Simulation summary

silicon (100) surface in the 2×1 reconstruction with one chlorine atom at each end of every dimer, etch step (*Si)2(*SiCl)SiCl + HCl(g) → (*Si)2SiCl2 + *SiHCl (HCl breaking the Si-Si dimer bond; doped with P; P in place of a subsurface Si, two bonds from the site), computational cell spanning 1.18 nm² in the surface plane; HSE06-D3(BJ)//r²SCAN+rVV10 (remark: a state is metallic, and so sensitive to the k-mesh; its electronic state is in doubt; its k-points omit Γ, so the gap may be too wide); calculated gap of the thin slab with its surface states (before the step) 0.00 eV; calculated gap of the thin slab with its surface states (at the transition state) 0.00 eV
α-cristobalite SiO2(101) with 4.9 single silanols per nm², etch step (*O)2SiF2 + FNO(g) → (*O)SiF3 + *ONO (FNO breaking the Si-O back bond; once the site has reacted with 1 HF), 1.63 nm² cell; HSE06-D3(BJ)//r²SCAN+rVV10; calculated gap of the thin slab with its surface states (before the step) 7.72 eV; highest occupied level of the slab (before the step, relative to vacuum) -9.16 eV; lowest unoccupied level of the slab (before the step, relative to vacuum) -1.44 eV; calculated gap of the thin slab with its surface states (with the products adsorbed) 4.80 eV
Si0.5Ge0.5(100)-2×1 with one H saturating the dangling bond of each dimer atom, etch step (*Ge)2(*GeH)SiH + H2O(g) → (*Ge)(*GeH)SiH(OH) + *GeH (H2O breaking the Si-Ge back bond), Si center, neighbors before reaction H (1.49 Å), Ge (2.38 Å), Ge (2.39 Å) and Ge (2.45 Å), scission of the 2.39 Å bond, 1.22 nm² cell; r²SCAN+rVV10 (remark: its k-points omit Γ, so the gap may be too wide; one random arrangement of the alloy); calculated gap of the thin slab with its surface states (before the step) 1.68 eV; calculated gap of the thin slab with its surface states (at the transition state) 1.48 eV; calculated gap of the thin slab with its surface states (with the products adsorbed) 1.75 eV
a-Si3N4 with 4.3 NH2/nm² and 4.3 NH/nm², etch step (*N)2(*NH)Si(NH2) + H2O(g) → (*N)2(*NH)Si(OH) + NH3(g) (H2O replacing NH2), scission of the 1.71 Å bond at the Si with starting Si-N bonds of 1.71, 1.71, 1.81 and 1.85 Å, in-plane cell area 1.16 nm²; HSE06-D3(BJ)//r²SCAN+rVV10 (remark: one patch of a glass that a learned potential made; one site of one small amorphous model; the surface is metastable, as it has a lower form); calculated gap of the thin slab with its surface states (before the step) 4.34 eV; highest occupied level of the slab (before the step, relative to vacuum) -5.17 eV; lowest unoccupied level of the slab (before the step, relative to vacuum) -0.83 eV